Simulation summary

a-Si–Sr–Al–O–N (24.1 at.% Si, 14.8 at.% Sr, 3.4 at.% Al, 36.9 at.% O and 20.8 at.% N) by r²SCAN+rVV10 (remark: a learned potential made the glass) → constant-volume specific heat (harmonic approximation, 500 K) 0.699 J g⁻¹ K⁻¹, constant-volume specific heat (harmonic approximation, 600 K) 0.736 J g⁻¹ K⁻¹
amorphous Sn57Zn20Ga14Al9 oxide by r²SCAN+rVV10 (remark: a learned potential made the glass) → constant-volume specific heat (harmonic approximation, 100 K) 0.174 J g⁻¹ K⁻¹, constant-volume specific heat (harmonic approximation, 150 K) 0.260 J g⁻¹ K⁻¹, constant-volume specific heat (harmonic approximation, 200 K) 0.328 J g⁻¹ K⁻¹, constant-volume specific heat (harmonic approximation, 250 K) 0.379 J g⁻¹ K⁻¹, constant-volume specific heat (harmonic approximation, 300 K) 0.418 J g⁻¹ K⁻¹, constant-volume specific heat (harmonic approximation, 400 K) 0.467 J g⁻¹ K⁻¹
a-Ti15.9Ta9.5Zr6.3O68.3 by r²SCAN+rVV10 (remark: a learned potential made the glass) → constant-volume specific heat (harmonic approximation, 100 K) 0.170 J g⁻¹ K⁻¹, constant-volume specific heat (harmonic approximation, 150 K) 0.265 J g⁻¹ K⁻¹, constant-volume specific heat (harmonic approximation, 200 K) 0.340 J g⁻¹ K⁻¹, constant-volume specific heat (harmonic approximation, 250 K) 0.397 J g⁻¹ K⁻¹, constant-volume specific heat (harmonic approximation, 300 K) 0.440 J g⁻¹ K⁻¹, constant-volume specific heat (harmonic approximation, 400 K) 0.495 J g⁻¹ K⁻¹
amorphous Si56Ca32Al12 oxide by r²SCAN+rVV10 (remark: a learned potential made the glass) → constant-volume specific heat (harmonic approximation, 500 K) 0.930 J g⁻¹ K⁻¹, constant-volume specific heat (harmonic approximation, 600 K) 0.980 J g⁻¹ K⁻¹
a-Ti19Ta7.7Pb4Si2.7O66.6 by r²SCAN+rVV10 (remark: a learned potential made the glass) → constant-volume specific heat (harmonic approximation, 500 K) 0.509 J g⁻¹ K⁻¹, constant-volume specific heat (harmonic approximation, 600 K) 0.529 J g⁻¹ K⁻¹
a-B19.8Si16.8O63.4 by r²SCAN+rVV10 (remark: a learned potential made the glass) → constant-volume specific heat (harmonic approximation, 500 K) 1.08 J g⁻¹ K⁻¹, constant-volume specific heat (harmonic approximation, 600 K) 1.17 J g⁻¹ K⁻¹
amorphous In82Si18 oxide by r²SCAN+rVV10 (remark: a learned potential made the glass) → constant-volume specific heat (harmonic approximation, 100 K) 0.175 J g⁻¹ K⁻¹, constant-volume specific heat (harmonic approximation, 150 K) 0.253 J g⁻¹ K⁻¹, constant-volume specific heat (harmonic approximation, 200 K) 0.312 J g⁻¹ K⁻¹, constant-volume specific heat (harmonic approximation, 250 K) 0.357 J g⁻¹ K⁻¹, constant-volume specific heat (harmonic approximation, 300 K) 0.390 J g⁻¹ K⁻¹, constant-volume specific heat (harmonic approximation, 400 K) 0.434 J g⁻¹ K⁻¹
amorphous Fe74Zr17C9 by r2SCAN (remark: a learned potential made the glass) → constant-volume specific heat (harmonic approximation, 100 K) 0.230 J g⁻¹ K⁻¹, constant-volume specific heat (harmonic approximation, 150 K) 0.308 J g⁻¹ K⁻¹, constant-volume specific heat (harmonic approximation, 200 K) 0.349 J g⁻¹ K⁻¹, constant-volume specific heat (harmonic approximation, 250 K) 0.374 J g⁻¹ K⁻¹, constant-volume specific heat (harmonic approximation, 300 K) 0.389 J g⁻¹ K⁻¹, constant-volume specific heat (harmonic approximation, 400 K) 0.405 J g⁻¹ K⁻¹
amorphous Si75N25 at 2.549 g/cm³ by r²SCAN+rVV10 (remark: a learned potential made the glass) → constant-volume specific heat (harmonic approximation, 100 K) 0.247 J g⁻¹ K⁻¹, constant-volume specific heat (harmonic approximation, 150 K) 0.410 J g⁻¹ K⁻¹, constant-volume specific heat (harmonic approximation, 200 K) 0.540 J g⁻¹ K⁻¹, constant-volume specific heat (harmonic approximation, 250 K) 0.639 J g⁻¹ K⁻¹, constant-volume specific heat (harmonic approximation, 300 K) 0.714 J g⁻¹ K⁻¹, constant-volume specific heat (harmonic approximation, 400 K) 0.814 J g⁻¹ K⁻¹
amorphous Si25Ge22Te53 by r²SCAN+rVV10 (remark: a learned potential made the glass) → constant-volume specific heat (harmonic approximation, 100 K) 0.185 J g⁻¹ K⁻¹, constant-volume specific heat (harmonic approximation, 150 K) 0.219 J g⁻¹ K⁻¹, constant-volume specific heat (harmonic approximation, 200 K) 0.238 J g⁻¹ K⁻¹, constant-volume specific heat (harmonic approximation, 250 K) 0.249 J g⁻¹ K⁻¹, constant-volume specific heat (harmonic approximation, 300 K) 0.256 J g⁻¹ K⁻¹, constant-volume specific heat (harmonic approximation, 400 K) 0.264 J g⁻¹ K⁻¹
a-Al–Hf–O–N (20.1 at.% Al, 17.1 at.% Hf, 59.7 at.% O and 3.1 at.% N) by r²SCAN+rVV10 (remark: a learned potential made the glass) → constant-volume specific heat (harmonic approximation, 100 K) 0.136 J g⁻¹ K⁻¹, constant-volume specific heat (harmonic approximation, 150 K) 0.215 J g⁻¹ K⁻¹, constant-volume specific heat (harmonic approximation, 200 K) 0.283 J g⁻¹ K⁻¹, constant-volume specific heat (harmonic approximation, 250 K) 0.337 J g⁻¹ K⁻¹, constant-volume specific heat (harmonic approximation, 300 K) 0.378 J g⁻¹ K⁻¹, constant-volume specific heat (harmonic approximation, 400 K) 0.434 J g⁻¹ K⁻¹
amorphous MoCu alloy (atomic ratio Mo:Cu = 77:23) by r2SCAN (remark: a learned potential made the glass; some cells are partly ordered) → constant-volume specific heat (harmonic approximation, 500 K) 0.276 J g⁻¹ K⁻¹, constant-volume specific heat (harmonic approximation, 600 K) 0.278 J g⁻¹ K⁻¹
non-crystalline titanium silicon niobium oxide (Si/(Ti+Si+Nb) = 0.33, Nb/(Ti+Si+Nb) = 0.3) by r²SCAN+rVV10 (remark: a learned potential made the glass) → constant-volume specific heat (harmonic approximation, 500 K) 0.746 J g⁻¹ K⁻¹, constant-volume specific heat (harmonic approximation, 600 K) 0.781 J g⁻¹ K⁻¹
a-GeSbSe (atomic ratio Ge:Sb:Se = 38:19:43) by r²SCAN+rVV10 (remark: a learned potential made the glass) → constant-volume specific heat (harmonic approximation, 500 K) 0.290 J g⁻¹ K⁻¹, constant-volume specific heat (harmonic approximation, 600 K) 0.291 J g⁻¹ K⁻¹
a-SiCN:H (13 at.% Si, 63 at.% C, 6 at.% N and 18 at.% H, 2.643 g/cm3) by r²SCAN+rVV10 (remark: a learned potential made the glass; the glass is under strong stress) → constant-volume specific heat (harmonic approximation, 500 K) 1.23 J g⁻¹ K⁻¹, constant-volume specific heat (harmonic approximation, 600 K) 1.38 J g⁻¹ K⁻¹
a-Zn37Ga10.4O52.6 by r²SCAN+rVV10 (remark: a learned potential made the glass) → constant-volume specific heat (harmonic approximation, 100 K) 0.237 J g⁻¹ K⁻¹, constant-volume specific heat (harmonic approximation, 150 K) 0.332 J g⁻¹ K⁻¹, constant-volume specific heat (harmonic approximation, 200 K) 0.404 J g⁻¹ K⁻¹, constant-volume specific heat (harmonic approximation, 250 K) 0.457 J g⁻¹ K⁻¹, constant-volume specific heat (harmonic approximation, 300 K) 0.495 J g⁻¹ K⁻¹, constant-volume specific heat (harmonic approximation, 400 K) 0.543 J g⁻¹ K⁻¹
amorphous FeCoTa alloy (atomic ratio Fe:Co:Ta = 57:30:13) by r2SCAN (remark: a learned potential made the glass; some cells are partly ordered) → constant-volume specific heat (harmonic approximation, 500 K) 0.331 J g⁻¹ K⁻¹, constant-volume specific heat (harmonic approximation, 600 K) 0.333 J g⁻¹ K⁻¹
amorphous WZn alloy (atomic ratio W:Zn = 76:24) by r2SCAN (remark: a learned potential made the glass; some cells are partly ordered) → constant-volume specific heat (harmonic approximation, 100 K) 0.112 J g⁻¹ K⁻¹, constant-volume specific heat (harmonic approximation, 150 K) 0.135 J g⁻¹ K⁻¹, constant-volume specific heat (harmonic approximation, 200 K) 0.145 J g⁻¹ K⁻¹, constant-volume specific heat (harmonic approximation, 250 K) 0.150 J g⁻¹ K⁻¹, constant-volume specific heat (harmonic approximation, 300 K) 0.153 J g⁻¹ K⁻¹, constant-volume specific heat (harmonic approximation, 400 K) 0.156 J g⁻¹ K⁻¹
a-Hf–La–O–N (24.6 at.% Hf, 13.9 at.% La, 44.3 at.% O and 17.2 at.% N) by r²SCAN+rVV10 (remark: a learned potential made the glass) → constant-volume specific heat (harmonic approximation, 100 K) 0.129 J g⁻¹ K⁻¹, constant-volume specific heat (harmonic approximation, 150 K) 0.182 J g⁻¹ K⁻¹, constant-volume specific heat (harmonic approximation, 200 K) 0.222 J g⁻¹ K⁻¹, constant-volume specific heat (harmonic approximation, 250 K) 0.251 J g⁻¹ K⁻¹, constant-volume specific heat (harmonic approximation, 300 K) 0.272 J g⁻¹ K⁻¹, constant-volume specific heat (harmonic approximation, 400 K) 0.298 J g⁻¹ K⁻¹
amorphous Sb33S36Te31 by r²SCAN+rVV10 (remark: a learned potential made the glass) → constant-volume specific heat (harmonic approximation, 100 K) 0.197 J g⁻¹ K⁻¹, constant-volume specific heat (harmonic approximation, 150 K) 0.229 J g⁻¹ K⁻¹, constant-volume specific heat (harmonic approximation, 200 K) 0.246 J g⁻¹ K⁻¹, constant-volume specific heat (harmonic approximation, 250 K) 0.255 J g⁻¹ K⁻¹, constant-volume specific heat (harmonic approximation, 300 K) 0.260 J g⁻¹ K⁻¹, constant-volume specific heat (harmonic approximation, 400 K) 0.266 J g⁻¹ K⁻¹
a-Si16.1Al15.1Hf4.7O64.2 by r²SCAN+rVV10 (remark: a learned potential made the glass) → constant-volume specific heat (harmonic approximation, 100 K) 0.202 J g⁻¹ K⁻¹, constant-volume specific heat (harmonic approximation, 150 K) 0.324 J g⁻¹ K⁻¹, constant-volume specific heat (harmonic approximation, 200 K) 0.427 J g⁻¹ K⁻¹, constant-volume specific heat (harmonic approximation, 250 K) 0.513 J g⁻¹ K⁻¹, constant-volume specific heat (harmonic approximation, 300 K) 0.582 J g⁻¹ K⁻¹, constant-volume specific heat (harmonic approximation, 400 K) 0.682 J g⁻¹ K⁻¹
a-InSnTeSe (atomic ratio In:Sn:Te:Se = 11:7:30:52) by r²SCAN+rVV10 (remark: a learned potential made the glass) → constant-volume specific heat (harmonic approximation, 100 K) 0.194 J g⁻¹ K⁻¹, constant-volume specific heat (harmonic approximation, 150 K) 0.220 J g⁻¹ K⁻¹, constant-volume specific heat (harmonic approximation, 200 K) 0.232 J g⁻¹ K⁻¹, constant-volume specific heat (harmonic approximation, 250 K) 0.237 J g⁻¹ K⁻¹, constant-volume specific heat (harmonic approximation, 300 K) 0.241 J g⁻¹ K⁻¹, constant-volume specific heat (harmonic approximation, 400 K) 0.244 J g⁻¹ K⁻¹
a-Hf–La–Si–O–N (18.6 at.% Hf, 14.5 at.% La, 4.1 at.% Si, 54.7 at.% O and 8.2 at.% N) by r²SCAN+rVV10 (remark: a learned potential made the glass) → constant-volume specific heat (harmonic approximation, 100 K) 0.138 J g⁻¹ K⁻¹, constant-volume specific heat (harmonic approximation, 150 K) 0.197 J g⁻¹ K⁻¹, constant-volume specific heat (harmonic approximation, 200 K) 0.242 J g⁻¹ K⁻¹, constant-volume specific heat (harmonic approximation, 250 K) 0.275 J g⁻¹ K⁻¹, constant-volume specific heat (harmonic approximation, 300 K) 0.300 J g⁻¹ K⁻¹, constant-volume specific heat (harmonic approximation, 400 K) 0.331 J g⁻¹ K⁻¹
a-Si–Al–O–N (19.6 at.% Si, 17.4 at.% Al, 58.6 at.% O and 4.4 at.% N) by r²SCAN+rVV10 (remark: a learned potential made the glass) → constant-volume specific heat (harmonic approximation, 500 K) 0.989 J g⁻¹ K⁻¹, constant-volume specific heat (harmonic approximation, 600 K) 1.05 J g⁻¹ K⁻¹
amorphous Sn59Al22W19 oxide by r²SCAN+rVV10 (remark: a learned potential made the glass) → constant-volume specific heat (harmonic approximation, 100 K) 0.155 J g⁻¹ K⁻¹, constant-volume specific heat (harmonic approximation, 150 K) 0.235 J g⁻¹ K⁻¹, constant-volume specific heat (harmonic approximation, 200 K) 0.298 J g⁻¹ K⁻¹, constant-volume specific heat (harmonic approximation, 250 K) 0.347 J g⁻¹ K⁻¹, constant-volume specific heat (harmonic approximation, 300 K) 0.384 J g⁻¹ K⁻¹, constant-volume specific heat (harmonic approximation, 400 K) 0.434 J g⁻¹ K⁻¹
non-crystalline zirconium aluminum oxide (Al/(Zr+Al) = 0.37) by r²SCAN+rVV10 (remark: a learned potential made the glass) → constant-volume specific heat (harmonic approximation, 500 K) 0.636 J g⁻¹ K⁻¹, constant-volume specific heat (harmonic approximation, 600 K) 0.661 J g⁻¹ K⁻¹
a-Si–Ba–B–O–N (23 at.% Si, 14 at.% Ba, 4.1 at.% B, 44.1 at.% O and 14.7 at.% N) by r²SCAN+rVV10 (remark: a learned potential made the glass) → constant-volume specific heat (harmonic approximation, 100 K) 0.209 J g⁻¹ K⁻¹, constant-volume specific heat (harmonic approximation, 150 K) 0.293 J g⁻¹ K⁻¹, constant-volume specific heat (harmonic approximation, 200 K) 0.361 J g⁻¹ K⁻¹, constant-volume specific heat (harmonic approximation, 250 K) 0.418 J g⁻¹ K⁻¹, constant-volume specific heat (harmonic approximation, 300 K) 0.464 J g⁻¹ K⁻¹, constant-volume specific heat (harmonic approximation, 400 K) 0.533 J g⁻¹ K⁻¹
a-SiTe (atomic ratio Si:Te = 12:88) by r²SCAN+rVV10 (remark: a learned potential made the glass) → constant-volume specific heat (harmonic approximation, 100 K) 0.170 J g⁻¹ K⁻¹, constant-volume specific heat (harmonic approximation, 150 K) 0.189 J g⁻¹ K⁻¹, constant-volume specific heat (harmonic approximation, 200 K) 0.199 J g⁻¹ K⁻¹, constant-volume specific heat (harmonic approximation, 250 K) 0.204 J g⁻¹ K⁻¹, constant-volume specific heat (harmonic approximation, 300 K) 0.207 J g⁻¹ K⁻¹, constant-volume specific heat (harmonic approximation, 400 K) 0.211 J g⁻¹ K⁻¹
amorphous WY alloy (atomic ratio W:Y = 64:36) by r2SCAN (remark: a learned potential made the glass; the alloy has partly unmixed) → constant-volume specific heat (harmonic approximation, 100 K) 0.126 J g⁻¹ K⁻¹, constant-volume specific heat (harmonic approximation, 150 K) 0.146 J g⁻¹ K⁻¹, constant-volume specific heat (harmonic approximation, 200 K) 0.155 J g⁻¹ K⁻¹, constant-volume specific heat (harmonic approximation, 250 K) 0.159 J g⁻¹ K⁻¹, constant-volume specific heat (harmonic approximation, 300 K) 0.161 J g⁻¹ K⁻¹, constant-volume specific heat (harmonic approximation, 400 K) 0.164 J g⁻¹ K⁻¹
amorphous Ge30Te26S24Se20 by r²SCAN+rVV10 (remark: a learned potential made the glass) → constant-volume specific heat (harmonic approximation, 500 K) 0.309 J g⁻¹ K⁻¹, constant-volume specific heat (harmonic approximation, 600 K) 0.312 J g⁻¹ K⁻¹
a-Hf–La–Zr–O–N (20.6 at.% Hf, 14.9 at.% La, 4.8 at.% Zr, 32.2 at.% O and 27.4 at.% N) by r²SCAN+rVV10 (remark: a learned potential made the glass) → constant-volume specific heat (harmonic approximation, 100 K) 0.132 J g⁻¹ K⁻¹, constant-volume specific heat (harmonic approximation, 150 K) 0.187 J g⁻¹ K⁻¹, constant-volume specific heat (harmonic approximation, 200 K) 0.228 J g⁻¹ K⁻¹, constant-volume specific heat (harmonic approximation, 250 K) 0.258 J g⁻¹ K⁻¹, constant-volume specific heat (harmonic approximation, 300 K) 0.279 J g⁻¹ K⁻¹, constant-volume specific heat (harmonic approximation, 400 K) 0.305 J g⁻¹ K⁻¹
a-Zn23.2Ga16.7Hf3.9O56.1 by r²SCAN+rVV10 (remark: a learned potential made the glass) → constant-volume specific heat (harmonic approximation, 100 K) 0.206 J g⁻¹ K⁻¹, constant-volume specific heat (harmonic approximation, 150 K) 0.295 J g⁻¹ K⁻¹, constant-volume specific heat (harmonic approximation, 200 K) 0.363 J g⁻¹ K⁻¹, constant-volume specific heat (harmonic approximation, 250 K) 0.413 J g⁻¹ K⁻¹, constant-volume specific heat (harmonic approximation, 300 K) 0.450 J g⁻¹ K⁻¹, constant-volume specific heat (harmonic approximation, 400 K) 0.497 J g⁻¹ K⁻¹